Computed values

| Crystal | Space group | System | Theory | Result |
|---|---|---|---|---|
| Y2OS2 (001) | P2_1/c | - | r2SCAN meta-GGA | surface energy γ 0.9 J m⁻² |
| nickel iridium silicide NiIrSi | Pnma | (110) facet, NSP calculation | r2SCAN meta-GGA | workfunction 5.0 eV |
| intermetallic Y3Pd2 | R-3 | - | PBEsol with the coupling to phonons | electronic specific heat coefficient γ 20.33 mJ/(mol K²) |
| NbCu2 | P6/mmm | - | GGA-PBEsol | electrical resistivity of a square nanowire 8 nm wide at 300 K 4.8 micro-ohm cm |